- SrLaAg2 in Amm2, no. 38: DFT (r2SCAN) NN Ag–Ag separation 3.02 Å, minimum lanthanum–silver bond distance d_min 3.19 Å, minimum strontium–silver bond distance d_min 3.27 Å
- Rb3RuF6 in P-1: DFT (r2SCAN) minimum ruthenium–fluorine bond distance d_min 1.98 Å, minimum rubidium–fluorine bond distance d_min 2.67 Å